Crystal & Space group & Case & Functional & Remark & Result \\
\hline
Sc-doped monoclinic HfO$_{2}$ (P21/c) with Sc on 6.25% of cation sites and charge-compensating vacancies on 1.56% of O sites & - & lattice-matched to the polar phase's (001) plane under -3% biaxial strain, own minimum-energy orientation, cation disorder from a single Hf$_{30}$Sc$_{2}$O$_{63}$ SQS & r2SCAN+rVV10 & - & monoclinic angle β 97.7 °; volume per cation 32.87 Å3; average in-plane stress (positive = tensile, negative = compressive) -14.8 GPa \\
dissociative electron attachment to gas-phase SiOF(OH) producing SiOF⁻ and OH & - & - & CCSD(T)//ωB97X-D3(BJ) & not checked against measurements & thermodynamic threshold energy at 0 K 2.41 eV \\
monoclinic ZrO$_{2}$ & P2$_{1}$/c & antimony incorporated on the zirconium sublattice, charge 0, spin 1/2, about C1 symmetry, nucleus: O with 3 Zr at 2.15 to 2.23 Å and 1 Sb at 2.30 Å, 2.3 Å from the atom with the most spin & HSE06 hybrid DFT & this charge is never the stable one & spin-up minus spin-down p occupation in the atom's PAW sphere 0.099 electrons \\
β-Si$_{3}$N$_{4}$(0001) slab with 6.0 NH$_{2}$ and 6.0 NH surface sites per nm² & - & reaction N-H* + SiH3(NMe2) → N-SiH3* + HNMe2 (first ligand exchange), A$_{cell}$ = 1.50 nm² & HSE06-D3(BJ)//r2SCAN+rVV10 & r2SCAN+rVV10 missed its lab check on barriers & forward barrier from the adsorbed state 1.10 eV; energy of the activated complex with the isolated reactants taken as zero 0.67 eV; activation barrier for the reverse reaction, starting from the adsorbed products 1.36 eV; overall energy barrier including desorption (largest rise from any state to a subsequent one) 1.10 eV \\
BaRh2P2 & I4/mmm & r2SCAN structure & HSE06 hybrid DFT & - & specific Sharvin conductance, (001) plane 0.422 ×10¹⁵ S/m²; specific Sharvin conductance, (100) plane 0.515 ×10¹⁵ S/m²; specific Sharvin conductance, (110) plane 0.530 ×10¹⁵ S/m²; specific Sharvin conductance, (101) plane 0.517 ×10¹⁵ S/m²; specific Sharvin conductance, (111) plane 0.532 ×10¹⁵ S/m² \\
polar orthorhombic (Pca21) ZrO2 with Ba on 6.25% of the cation sites and W on 6.25% of the cation sites & - & stress-free, one quasi-random Zr28Ba2W2O64 cell & r2SCAN+rVV10 & - & effective coordination number of barium 7.1; average first-shell bond length of Ba 2.520 Å; effective coordination number of zirconium 6.4; average first-shell bond length of Zr 2.140 Å; effective coordination number of tungsten 5.5; average first-shell bond length of W 1.926 Å \\
rhodium silicide (Rh$_{2}$Si) & Pnma & off-center substitutional O at the Rh site, Rh (4c), 1NN: Si, 2.39 Å & DFT (PBEsol) & not checked against measurements & formation energy relative to the most stable O site in the extreme Rh-rich limit, where a native defect has zero formation energy 0.95 eV; formation energy relative to the most stable O site in the extreme Si-rich limit, where a native defect has zero formation energy 0.00 eV; formation energy relative to the most stable O site, at the midpoint of the chemical potential range 0.00 eV \\
gaseous [Ag(iPr-fmd)]2 & - & iPr-fmd: N,N'-diisopropylformamidinato & ωB97M-V//PBE0-D3(BJ) & - & multiplicity of the most stable spin state 1 \\
electron-impact fragmentation of POCl$_{3}$ gas into the cation PCl$_{3}$⁺ and the atomic anion O⁻ & - & - & CCSD(T)//ωB97X-D3(BJ) & not checked against measurements & thermodynamic threshold energy at 0 K 13.65 eV \\
Ir on free-standing graphene with an N_4 divacancy (N substituting rim carbons) & - & - & r2SCAN+rVV10 & not checked against measurements; the atom falls into the opening, which then holds it; leaving the opening costs more & ΔE‡ for passage through the sheet, relative to the landing site 0.00 eV \\
Cl_O defect in melt-quenched amorphous InGaZnO$_{4}$ (quench rate: 270 K/ps) & - & site-averaged, Fermi level at the conduction band minimum (n-type limit), ½Cl$_{2}$ and ½O$_{2}$ references & r2SCAN meta-GGA & a learned potential made the glass; not checked against measurements & formation energy at charge +1 1.78 eV \\
monoclinic HfO2 & P21/c & Pd migration by the interstitial mechanism, path: the lowest for long-range travel within one plane, charge +2 & DFT (PBEsol) & not checked against measurements & lowest principal component of the activation elastic dipole tensor, transition state minus the orientation average of the ground state (positive if the crystal expands) -3.0 eV; intermediate principal component of the activation elastic dipole, saddle point minus orientation-averaged ground state (positive if it expands the crystal) 11.3 eV; ΔP$_{max}$, largest principal elastic dipole of the transition state after subtracting the orientation-averaged ground-state dipole (positive for dilatation of the crystal) 31.0 eV \\
B82-Zr$_{2}$Al & - & r2SCAN-relaxed structure & r2SCAN + SOC + Boltzmann transport with a constant mean free path & not checked against measurements & orbital MR (B ⊥ I, Bλ = 100 T nm, three-axis average) 1.0 %; orbital MR (B ⊥ I, Bλ = 1000 T nm, three-axis average) 32 %; orbital contribution to the longitudinal magnetoresistance at Bλ = 100 T nm, averaged over x, y and z 0.27 %; orbital contribution to the longitudinal magnetoresistance at Bλ = 1000 T nm, averaged over x, y and z 8.3 % \\
iPr-dad adsorbed on Co/Si-terminated CoSi2(110) & - & iPr-dad: 1,4-diisopropyl-1,4-diazabutadiene & detailed balance with unit sticking on r2SCAN+rVV10//rev-vdW-DF2 & the same calculation in rev-vdW-DF2 missed its lab check on binding energies & log10 of the desorption rate constant in s⁻¹ at 200 °C -12.1; log10 of the desorption rate constant in s⁻¹ at 300 °C -6.5; log10 of the desorption rate constant in s⁻¹ at 400 °C -2.6 \\
W(NtBu)2(NMe2)2 adsorbed on 4H-SiC(0001), with one OH on each top Si atom & - & 0.56 intact molecules per nm² & rev-vdW-DF2//r2SCAN+rVV10 & not checked against measurements; an idealized termination & electronic adsorption energy ΔE$_{ads}$, exothermic negative -0.68 eV \\
clean Ru(0001) & - & C atom (bonded to H, O and C, and to Ru of the surface) of intact adsorbed benzaldehyde, coverage = 0.99/nm2 & r2SCAN ΔSCF on r2SCAN+rVV10 geometries & not checked against measurements & core-level C 1s binding-energy shift (relative to C bonded to H, O and C in gaseous benzaldehyde, after adding the adsorbate-free surface's work function) -2.95 eV; initial-state part of the C 1s shift (relative to C bonded to H, O and C in gaseous benzaldehyde, after adding the adsorbate-free surface's work function) 0.44 eV; final-state (screening) part of the C 1s shift (relative to C bonded to H, O and C in gaseous benzaldehyde, after adding the adsorbate-free surface's work function) -3.39 eV \\
bare Cu(111) & - & reaction [CH3O3S]* + HfCp(NMe2)3 → NMe2* + [CH3O3S]Hf(C5H5)(NMe2)2 (HfCp(NMe2)3 = (cyclopentadienyl)tris(dimethylamido)hafnium) at a full inhibitor layer of methanesulfonic acid (bound by MeSO3H → CH3SO3* + ½ H2; 5.4 per nm²), 1.48 nm² cell & rev-vdW-DF2//r2SCAN+rVV10 & not checked against measurements; a surface atom is drawn up, over an unknown barrier; the reference layer relaxed to a lower form & reaction energy to the adsorbed products, relative to the separated reactants -0.06 eV; energy of the separated products relative to the separated reactants 0.52 eV \\
α-quartz SiO$_{2}$ & - & defect pair of hydrogen in an interstitial position and carbon incorporated on the oxygen sublattice, M$_{tot}$ = 1 μ_B at q = 0, M$_{tot}$ = 0 μ_B at q = -1 & HSE06 + one-dimensional multiphonon theory & depends on where the coupling is taken; such values missed their lab check badly, and real capture can be far faster & σ$_{n}$ (direct multiphonon, 300 K, q = 0) 1.5e-19 cm²; σ$_{n}$ (direct multiphonon, 150 K, q = 0) 1e-19 cm²; σ$_{n}$ (direct multiphonon, 450 K, q = 0) 3.2e-19 cm²; C$_{n}$ (300 K, direct multiphonon capture, defect charge q = 0 before capture) 2.5e-12 cm³/s; E$_{a}$ of the electron capture cross section around 300 K, defect initially in charge state 0 0.04 eV \\
a-Al$_{2}$O$_{3}$ (7.2 OH/nm²) & - & reaction OH* + PhCOOH → C7H5O2* + H2O (PhCOOH = benzoic acid), A = 1.11 nm², P = 10 Pa & transition-state theory on rev-vdW-DF2//r2SCAN+rVV10 & not checked against measurements; one patch of a glass that a learned potential made; other bonds change too; the slab has a lower form; with estimated vibrations & Arrhenius activation energy for desorption of the gaseous product at 250 °C 0.37 eV; log10 of the desorption rate constant of the gaseous product in s⁻¹ at 250 °C 12.2 \\
N$_{2}$H$_{4}$ on a suspended single layer of WSe$_{2}$ & - & 0.66 intact molecules per nm² & r2SCAN+rVV10 & - & E$_{def}$(surface) 0.00 eV; ΔE$_{def}$ of the adsorbate -0.01 eV; interaction energy between the distorted adsorbate and distorted surface -0.26 eV; E$_{c}$^nl contribution to E$_{ads}$ -0.15 eV; ΔZPE_ads 0.01 eV; largest harmonic wavenumber of the adsorbed species 3544 1/cm \\
lone Ru adatom on the Co-alloyed Mo(110) surface, with Co in 25% of top-layer sites & - & - & RPBE & not checked against measurements; the added element's arrangement is assumed & hopping barrier along the easiest diffusion direction 0.681 eV; activation barrier for atomic exchange between the adatom and the surface layer 1.070 eV \\
amorphous-phase Ga$_{2}$O$_{3}$ & - & O atom (bonded to 4 Ga; 3.86 Å from the defect) at interstitial H (charge +1; as a hydroxyl; nearest metals Ga at 2.3 Å, Ga at 2.6 Å, Ga at 2.7 Å, Ga at 2.8 Å and Ga at 2.9 Å) & HSE06 on r2SCAN geometries & such values missed their lab check; a learned potential made the glass; includes a lasting rearrangement of the glass & C_Q (e²qQ/h) of ¹⁷O 2.88 MHz \\
one Pd atom on free-standing monolayer 1T-PtSe2 with one Pt vacancy & - & - & RPBE on r2SCAN+rVV10 geometries & the same calculation in r2SCAN+rVV10 missed its lab check; a much deeper state that heals the lattice may be missing & adsorption energy at the most stable site, relative to the isolated atom (positive = bound) 3.50 eV; energy of the most strongly bound site measured from the adatom state on the pristine sheet -1.78 eV \\
a 4-atom Ru cluster on bare α-MoO3(010) & - & lowest form found, unreacted with the surface & rev-vdW-DF2 & the same calculation in r2SCAN+rVV10 missed its lab check; an atom lies within the surface & energy cost of splitting off one atom as an isolated adatom 1.33 eV \\
a shorted capacitor of tetragonal (P4mm) BaTiO3 (001) between Al(001) electrodes & - & 16 cation planes thick, ending in TiO2 below and BaO above, fcc Al strained to fit the film, abrupt single-domain model, polarized away from the top interface, at the interface that the polarization points toward & r2SCAN+rVV10 & not checked against measurements; an electrode reconstructed & N$_{contacts}$/A for O(film)–Al(electrode) 12.7 per nm²; shortest distance from a film oxygen atom to an electrode aluminum atom 1.89 Å; mean contact distance d(O_film–Al_electrode) 1.89 Å; N$_{contacts}$/A for Ti(film)–Al(electrode) 25.4 per nm²; shortest distance from a film titanium atom to an electrode aluminum atom 2.83 Å; mean contact distance d(Ti_film–Al_electrode) 2.84 Å \\
perovskite SrTiO3 with 2 La for Sr and 2 Ga for Ti in 8 formula units & - & one quasi-random cell, stress-free, space group Amm2, pseudocubic axes a ≤ b ≤ c & DFT-LDA & not checked against measurements; functionals disagree on whether it's polar; omits the quantum motion that keeps real SrTiO3 non-polar; includes local shifts around the defects & average polar displacement of Ti along a 0.000 Å; avg. Ti polar shift ∥ b 0.005 Å; site-averaged Ti polar displacement δ$_{c}$ 0.005 Å \\
amorphous In-Ga-Zn oxide (In:Ga:Zn = 1:2:1) & - & O atom (bonded to 3 Ga and 1 Zn; to 2 Ga and 1 Zn without the defect; 2.66 Å from the defect) at interstitial H (charge -1; as a hydroxyl; nearest metals Ga at 2.5 Å, Ga at 2.6 Å, Ga at 2.6 Å, Ga at 2.6 Å and In at 2.6 Å) & HSE06 on r2SCAN geometries & such values missed their lab check; a learned potential made the glass; metals trap two of the electrons, and in HSE06 such forms are almost never as stable as charge +1 & C_Q (e²qQ/h) of ¹⁷O 4.19 MHz \\
amorphous-phase In$_{2}$O$_{3}$ & - & In atom (bonded to 6 O; 2.97 Å from the defect) at interstitial H (charge -1; as a hydroxyl; nearest metals In at 2.6 Å, In at 2.7 Å, In at 3.0 Å, In at 3.2 Å and In at 3.2 Å) & r2SCAN meta-GGA & not checked against measurements; a learned potential made the glass; it may ionize in a larger cell; metals trap two of the electrons, and in HSE06 such forms are almost never as stable as charge +1; includes a lasting rearrangement of the glass; without the cell's charged background, about 0.2 eV higher per unit of positive charge; with the core hole its sign may differ & initial-state In 1s core-level binding energy shift relative to the In average in the defect-free film 0.35 eV; initial-state In 1s core-level binding energy shift relative to the same atom in the defect-free structure 0.43 eV \\
D019 Al$_{3}$Y & - & - & PBEsol + Boltzmann transport & the same calculation in r2SCAN missed its lab check & phonon-limited electrical resistivity along a at 673 K 59.2 micro-ohm cm; electrical resistivity due to phonon scattering at 673 K, current along c 29.1 micro-ohm cm; direction-averaged phonon-limited resistivity at 673 K 44.0 micro-ohm cm \\
clean TiN(100) surface & - & reaction SiMe3(NEt2) → C7H18NSi* + H* (by C-H scission, on the surface's metal atoms; SiMe3(NEt2) = (diethylamino)trimethylsilane), A = 1.16 nm², P = 10 Pa & transition-state theory on rev-vdW-DF2//r2SCAN+rVV10 & this method missed its lab check on sticking probabilities; with estimated vibrations & E$_{a}$(from adsorbed state, 250 °C) in the Arrhenius rate law 1.64 eV; lg(k/s⁻¹) for the reaction starting from the adsorbed state, 250 °C -2.0; log10(k_−1/s⁻¹) for the reverse step at 250 °C 5.5; log10 of the reaction probability per surface collision at 250 °C -14.7 \\
yttrium sulfide (Y$_{5}$S$_{7}$) & C2/m & structure optimized with r2SCAN, axes chosen so that a > c > b & r2SCAN + Boltzmann transport with a constant relaxation time & this method missed its lab check on Hall coefficients for a constant mean free path; a component's sign depends on the scattering that is assumed; so anisotropic that a polycrystal's value can lie far from the mean & direction-averaged initial slope dρ_H/dB of the ordinary Hall resistivity at 295 K (negative if electron-like) -11.5 ×10⁻¹⁰ m³/C \\
the gas-phase dissociative ionization e⁻ + AlMe(NiPr2) → Al(NiPr2)⁺ + CH3 + 2 e⁻ & - & - & r2SCAN-D4//ωB97X-D3(BJ) & not checked against measurements & thermodynamic threshold energy at 0 K 8.87 eV \\